Computed values

| Formula | Symmetry | Method | Calculated bandgap energy [eV] |
|---|---|---|---|
| BiNiIn$_{2}$S$_{6}$ | P2$_{1}$/m | hybrid DFT (HSE06) | 1.13 |